DFT-HSE06 run on monoclinic HfO2 (P21/c), N on O's site next to Sc on Hf's site, charge +1, spin 1/2, on the O site with 3 Hf at a mean 2.08 Å, about C1 symmetry, nucleus: Hf with 7 O at 2.03 to 2.25 Å, 3.09 Å from the atom with the most spin finished: N↑ − N↓ in the atom's Voronoi cell = 0.010 electrons, s-projected spin magnetization within the atom's PAW sphere = 0.001 electrons, site-projected net spin of p character (PAW sphere) = 0.001 electrons, integrated d spin density inside the atomic PAW sphere = 0.008 electrons
DFT-HSE06 run on diamond cubic Si (Fd-3m), Ga_Si-Co_i pair, charge 0, spin 1, about C3v symmetry, nucleus: Ga with 4 Si at 2.35 to 2.45 Å and 1 Co at 2.43 Å, part of the defect, 2.43 Å from the atom with the most spin finished: N↑ − N↓ in the atom's Voronoi cell = 0.047 electrons, s-projected spin magnetization within the atom's PAW sphere = 0.001 electrons, site-projected net spin of p character (PAW sphere) = 0.043 electrons, integrated d spin density inside the atomic PAW sphere = -0.005 electrons
r2SCAN on HSE06 geometries run on 3C-SiC, Cu_Si center, 3C polytype, charge -2, spin 1/2, about C1 symmetry, nucleus: C with 3 Si at 1.81 to 1.84 Å and 1 Cu at 2.01 Å, 2.01 Å from the atom with the most spin finished: N↑ − N↓ in the atom's Voronoi cell = 0.165 electrons
DD-PBE0 on HSE06 geometries run on beta-Si3N4, C_Si-Ti_Si pair, charge +1, spin 1/2, about C1 symmetry, nucleus: Ti with 4 N at 1.85 to 1.97 Å, part of the defect, 3.33 Å from the atom with the most spin finished: N↑ − N↓ in the atom's Voronoi cell = -0.003 electrons
PBEsol on HSE06 geometries run on hafnon (HfSiO4), Ti_Hf center, charge +1, spin 1/2, about C1 symmetry, nucleus: Hf with 8 O at 2.06 to 2.32 Å, 2.13 Å from the atom with the most spin finished: N↑ − N↓ in the atom's Voronoi cell = -0.008 electrons
r2SCAN on HSE06 geometries run on baddeleyite (ZrO2), Ta_Zr-H_i pair, charge +1, spin 1/2, about C1 symmetry, nucleus: Ta with 7 O at 2.06 to 2.20 Å and 1 H at 2.36 Å, part of the defect and with the most spin (remark: this charge is never the stable one) finished: N↑ − N↓ in the atom's Voronoi cell = 0.608 electrons
r2SCAN on HSE06 geometries run on α-Al2O3 (R-3c), Tc_Al center, charge +3, spin 1/2, about C1 symmetry, nucleus: Tc with 6 O at 1.76 to 1.97 Å, part of the defect and with the most spin finished: N↑ − N↓ in the atom's Voronoi cell = 0.760 electrons
DD-PBE0 on HSE06 geometries run on ordered Hf0.5Zr0.5O2 (Pc), Ag_Hf center, polar orthorhombic phase, Hf and Zr in alternate (001) planes, charge -2, spin 1/2, about C1 symmetry, nucleus: Ag with 5 O at 2.10 to 2.43 Å, part of the defect and with the most spin finished: N↑ − N↓ in the atom's Voronoi cell = 0.518 electrons
DFT-HSE06 run on cubic Y2O3 (Ia-3), Ca on Y's site next to Hf on Y's site, charge -1, spin 1/2, on the Y site with 6 O at a mean 2.28 Å and the Y site with 6 O at a mean 2.28 Å, about C1 symmetry, nucleus: Y with 6 O at 2.24 to 2.38 Å, 3.79 Å from the atom with the most spin finished: N↑ − N↓ in the atom's Voronoi cell = 0.129 electrons, s-projected spin magnetization within the atom's PAW sphere = 0.005 electrons, site-projected net spin of p character (PAW sphere) = 0.019 electrons, integrated d spin density inside the atomic PAW sphere = 0.060 electrons, Nf↑ − Nf↓ in the atom's PAW sphere = 0.004 electrons
r2SCAN on HSE06 geometries run on wurtzite AlN, Si_Al-Va_N pair, charge +1, spin 1/2, about Cs symmetry, nucleus: Si with 3 N at 1.79 to 1.80 Å, part of the defect and with the most spin finished: N↑ − N↓ in the atom's Voronoi cell = 0.351 electrons
PBEsol on HSE06 geometries run on diamond-cubic Ge, Va_Ge-F_i pair, at the measured lattice, charge 0, spin 1/2, about Cs symmetry, nucleus: Ge with 4 Ge at 2.43 to 2.45 Å, 2.43 Å from the atom with the most spin (remark: sensitive to the k-mesh) finished: N↑ − N↓ in the atom's Voronoi cell = 0.050 electrons
DFT-HSE06 run on zincblende Si0.5Ge0.5, P_Ge-P_Si pair, an ordered alloy, charge +1, spin 1/2, about C3v symmetry, nucleus: Ge with 4 Si at 2.40 Å, 6.19 Å from the atom with the most spin, mean of 3 alike finished: N↑ − N↓ in the atom's Voronoi cell = 0.017 electrons, s-projected spin magnetization within the atom's PAW sphere = 0.003 electrons, site-projected net spin of p character (PAW sphere) = 0.005 electrons, integrated d spin density inside the atomic PAW sphere = 0.001 electrons
DD-PBE0 on HSE06 geometries run on zincblende GaP (F-43m), Cu_Ga center, charge 0, spin 1, about C3v symmetry, nucleus: P with 4 Ga at 2.36 to 2.37 Å, 5.98 Å from the atom with the most spin, mean of 3 alike (remark: sensitive to the k-mesh) finished: N↑ − N↓ in the atom's Voronoi cell = 0.021 electrons